Compound & Space group & System & Method & Remark & Result \\
\hline
x = 1.75 composition of a-SiOₓ modeled by Si$_{40}$O$_{70}$ & - & reaction Si-Si + NH3 → Si-NH2 + H-Si of one molecule with one Si-Si bond, mean from a sample of 3 typical bonds & r2SCAN on r2SCAN+rVV10 geometries & the same calculation in r2SCAN+rVV10 missed its lab check on reaction energies; the glass is a bond-switching model; many such bonds gave no path & reaction energy (from the free gas and the empty glass, negative if favourable) 0.44 eV \\
cubic yttrium oxide & - & Ca-Ca pair (Ca$_{Y}$–Ca$_{Y}$), charge -1, spin 1/2, on the Y site with 6 O at a mean 2.28 Å and the Y site with 6 O at a mean 2.28 Å, about C1 symmetry, nucleus: Ca with 6 O at 2.24 to 2.63 Å, part of the defect, 2.63 Å from the atom with the most spin & DD-PBE0 on HSE06 geometries & this charge is never the stable one; the isotropic part lacks core polarization & isotropic ⁴³Ca hyperfine coupling a 4.02 MHz; axial ⁴³Ca hyperfine coupling b (A∥ = a + 2b) -1.00 MHz \\
amorphous indium gallium oxide with an atomic In:Ga ratio of 1:2 & - & O atom (neighbours Ga at 1.84 Å (which has 3 O), Ga at 1.93 Å (5 O), In at 2.10 Å (6 O); 4.67 Å from the defect) at an O vacancy holding one H (charge 0; as H on metal; the missing O was bonded to 1 In and 2 Ga; nearest metals Ga at 1.8 Å, In at 2.2 Å, Ga at 2.3 Å, Ga at 3.3 Å and Ga at 3.7 Å) & HSE06 on r2SCAN geometries & a learned potential made the glass; this form is never the stable one in HSE06 & net s spin on the atom (in its PAW sphere) 0.006 electrons; net p spin on the atom (in its PAW sphere) 0.069 electrons \\
adsorbate-free Co (0001) facet & - & C atom (in C2H5Zn; bonded to 3 H and C) of the adsorbed product of the step ZnEt2 → ZnEt* + Et*, adsorbed at an areal density of 1.19/nm² & r2SCAN ΔSCF on r2SCAN+rVV10 geometries & its lab check passed, but had no case like this; the product may have lower forms; the hole is probably overscreened in this small cell; a charge-transfer final state, so the main line may lie higher & core-level C 1s binding energy (from the Fermi level, calibrated to one measured line) 284.56 eV \\
amorphous In-Ga-Zn-O (In:Ga:Zn = 1:3:2) & - & Ga atom (bonded to 4 O; to 5 O without the defect; 2.31 Å from the defect) at an O vacancy (charge +2; the missing O was bonded to 3 Ga and 1 Zn; nearest metals Ga at 2.1 Å, Ga at 2.3 Å, Ga at 2.3 Å, Zn at 2.4 Å and Ga at 3.0 Å) & LAK on r2SCAN geometries & such values missed their lab check; a learned potential made the glass & quadrupole coupling C_Q of ⁷¹Ga 14.4 MHz \\
vapor-phase conversion of YCl$_3$ to Y((CH$_3$)$_3$CNH)Cl$_2$ by protonolysis with (CH$_3$)$_3$CNH$_2$ (byproduct HCl) & - & - & CCSD(T)//ωB97X-D3(BJ) & the same calculation in ωB97M-V missed its lab check on transition metals' reaction enthalpies & reaction enthalpy at 298 K 100.8 kJ/mol \\
insertion ReCl$_5$(g) + SiH$_2$(g) → Re(SiH$_2$Cl)Cl$_4$(g) & - & - & PBE0-D3(BJ)//ωB97X-D3(BJ) & the same calculation in ωB97M-V missed its lab check on transition metals' reaction enthalpies; strong spin-orbit coupling is left out; the bond is only partly broken in the product & reaction enthalpy at 298 K -295.6 kJ/mol \\
the reaction Ru(CO)5* → Ru(CO)4* + CO* on Al-terminated RuAl(100) precovered with 14.9 Al per nm² & - & 1.61 nm² cell & harmonic transition-state theory on optB88-vdW//rev-vdW-DF2 & the same calculation in rev-vdW-DF2 missed its lab check on clean surfaces' barriers; the surface itself rearranges; the layer is metastable; may be too fast, as any rise to the separated fragments isn't counted; further bonds break past the saddle & log10 of the reaction probability per collision from the gas (300 °C) 0.0 \\
Sn-substituted α-Ga$_2$O$_3$ (R-3c) ([Sn] = 2.6×10²¹ cm⁻³, 6.25% of Ga sites) & - & periodic neutral impurities, r2SCAN lattice of the undoped host, spin-orbit coupling neglected & DFT (r2SCAN) & the same calculation in HSE06 missed its lab check & optical effective mass (undoped host with as many electrons in rigid bands) 0.538 m_e; unscreened plasma energy (undoped host with as many electrons in rigid bands) 2.58 eV \\
gas-phase dissociation CoCp(vtms) → Co(vtms) + Cp & - & vtms: vinyltrimethylsilane & r2SCAN-D4//ωB97X-D3(BJ) & not checked against measurements; a ground state's spin is unsure & bond dissociation energy at 0 K 4.00 eV \\
decomposition of adsorbed BHOC(CF$_3$)(CHC(CF$_3$)(O)) to adsorbed hfac and BH on Rh(100) & - & hfac: hexafluoroacetylacetonate & harmonic transition-state theory on optB88-vdW//rev-vdW-DF2 & the same calculation in rev-vdW-DF2 missed its lab check on barriers; further bonds break past the saddle & log10 of the forward rate constant in s⁻¹ (200 °C) 5.3; log10 of the forward rate constant in s⁻¹ (300 °C) 6.6; log10 of the forward rate constant in s⁻¹ (400 °C) 7.6; log10 of the backward rate constant in s⁻¹ (300 °C, per site at unit coverages) 3.6 \\
antipolar Pbca phase of ZrO$_2$ with Sr substituted on 6.25% of the cation sites and 3.12% of the O sites vacant for charge compensation & - & epitaxial constraint: polar phase (111), biaxial strain 0%, orientation of lowest energy for this phase, 1 SQS, Zr$_{30}$Sr$_2$O$_{62}$ & DFT (r2SCAN) & not checked against measurements & shortest edge of the pseudocubic cell 5.065 Å; middle edge of the pseudocubic cell 5.184 Å; longest edge of the pseudocubic cell 5.291 Å \\
NH$_2$ adsorbate on Ru(10$\bar{1}$5) with a preadsorbed chd density of 1.2 nm⁻² & - & 1.69 nm² cell, chd: 1,3-cyclohexadiene & RPBE//rev-vdW-DF2 & the same calculation in rev-vdW-DF2 missed its lab check on clean surfaces; the clean surface's cell may differ in width & change in adsorption energy from the clean surface (positive if weaker) 0.20 eV \\
Au diffusion in bulk fcc Ir & - & - & RPBE & the same calculation in r2SCAN missed its lab check & migration barrier of the pair of substitutional Au and a vacancy on Ir sites 2.47 eV \\
zinc-blende GaAs & F-43m & Te on As's site next to a vacancy of Ga, net spin 2 μB at charge 0 and 1 μB at charge -1 & hybrid DFT (HSE06) & from an extrapolated curve; such barriers missed their lab check, and real ones can be far lower & classical capture barrier from the configuration-coordinate curves (electron capture at charge 0) 0.92 eV; Marcus capture barrier (electron capture at charge 0) 1.34 eV; classical capture barrier from the configuration-coordinate curves (hole capture at charge -1) 0.07 eV; Marcus capture barrier (hole capture at charge -1) 0.04 eV \\
near-interface oxygen vacancy in a-HfO$_2$/a-SiO$_2$, structural model 2 & - & 1.2 Å into the amorphous SiO2 from interface 1, total charge 0, reaction: Si-Si + HF → Si-F + H-Si & hybrid DFT (HSE06) & one path at one site in one model; an end point may not be fully relaxed; may include a change elsewhere in the stack; the reactants have a lower arrangement; the products have a lower arrangement; not checked against measurements & reaction energy (final less initial state) -0.27 eV \\